Computed values

When an H atom (of a hydroxyl; nearest O at 0.983 and 2.01 Å; its O has Zn at 2.04 Å (which has 4 O), Zn at 2.08 Å (4 O), Zn at 2.15 Å (4 O)) at interstitial H (charge +1; as a hydroxyl; nearest metals Zn at 2.4 Å, Zn at 2.5 Å, Zn at 2.5 Å, Ga at 3.0 Å and Zn at 3.0 Å) in amorphous ternary oxide containing gallium and zinc in a mole ratio of 1 to 1 is calculated with HSE06 on r²SCAN geometries (remark: such values missed their lab check, which had only other elements; a learned potential made the glass), the C_Q(²H) is 0.248 MHz and the asymmetry parameter η of the electric field gradient tensor is 0.01.
We ran r²SCAN on an H atom (of a hydroxyl; nearest O at 0.974 and 2.43 Å; its O has Ga at 1.92 Å (which has 4 O), In at 2.17 Å (5 O)) at interstitial H (charge -1; as a hydroxyl; nearest metals Ga at 2.4 Å, In at 2.7 Å, In at 2.8 Å, Ga at 3.0 Å and Ga at 3.1 Å) in amorphous ternary oxide containing indium and gallium in a mole ratio of 1 to 1 (remark: such values missed their lab check, which had only other elements; a learned potential made the glass; it may ionize in a larger cell; metals trap two of the electrons, and in HSE06 such forms are almost never as stable as charge +1) and found that its C_Q(²H) is 0.277 MHz and its asymmetry parameter η of the electric field gradient tensor is 0.07.